First-principles data

| formula | space group | case | method | result |
|---|---|---|---|---|
| SrCuGe | P63/mmc | - | HSE06 hybrid DFT | density of states within about 0.4 eV of the Fermi energy 0.475 states/eV per atom |
| SrLa$_5$In$_4$ intermetallic | P4/mmm | Cd substituting for In (site 2 of 2), 1 in every 16 substituted | DFT (PBEsol) | density of states within about 0.4 eV of the Fermi energy 1.077 states/eV per atom |
| PdCoO$_2$ delafossite | - | Na substituting for Pd, 1 in every 7 substituted | r2SCAN+SOC | density of states within about 0.4 eV of the Fermi energy 0.227 states/eV per atom |
| MnFePt2Ni7 | Cm | - | DFT-LDA | density of states within about 0.4 eV of the Fermi energy 1.347 states/eV per atom; spin polarization near E$_F$ -30.65 %; largest atomic spin magnetic moment 3.080 μ_B |